Calculated properties

Compound & Symmetry & Case & experimental value & Functional & Result \\
\hline
ceria (CeO2) & Fm-3m & (111) surface, 6.2 Å film & CeO2 (Fm-3m): mean surface energy = 0.86 J/m² (surface enthalpy, hydrated surface, averaged over facets, calorimetry on nanoparticles) & MACE-MPA-0 (machine-learned potential) & specific surface energy 0.56 J/m² \\
HfSn$_2$S$_6$ & C2/m & As replacing S (As$_\text{S}$) (next to 3 Sn), 1 in 18 & - & PBE+D3(BJ) & unit cell dimension a 12.83 Å; lattice parameter b 3.671 Å; c-axis length 8.617 Å; ⟨d⟩ from the doped site to its 3 NNs 2.701 Å; relative change in mean atomic volume -1.611 % \\
Pt3Pd2 & R-3m & (10-11) surface, 9.5 Å film & - & PBEsol & specific surface energy 2.12 J/m² \\
W$_3$MoSSe$_7$ & P3m1 & Ta replacing W (Ta$_\text{W}$) (site 3 of 3), 1 in 9 & - & GFN1-xTB (tight binding) & theoretical largest E$_g$ near the Fermi energy 0.952 eV; theoretical energy of the lowest unoccupied state relative to the highest occupied state 0.000 eV \\
MgCd2ZnS4 & Cm & (010) surface, 4.0 Å film & - & PBEsol & average distance from each atom to its closest neighbor 2.331 Å; distance between the top and bottom atomic planes of the slab 2.892 Å; minimum interatomic distance 2.242 Å \\
epsilon-Ag$_3$Sn & - & (1 0 0) face, 4.9 Å film & - & r²SCAN+rVV10 & electronic density of states near the Fermi level (within about 0.2 eV) 0.521 states/eV per atom \\
InAl$_2$GaSe$_6$ & Cm & - & - & PBE+D3 & theoretical direct band gap 0.674 eV \\
Hf$_2$VSe$_6$ & C2/m & sheet, 2 layers & - & vdW-DF & electronic density of states near the Fermi level (within about 0.2 eV) 0.494 states/eV per atom; DOS spin polarization near E$_F$ 82.06 %; largest on-site spin moment 1.418 μ_B \\